First-principles data

Task: estimate the DFT-PBEsol result for the (11-20) surface of ScO in R-3m (9.8 Å film).
Answer: calculated band gap 0.00 eV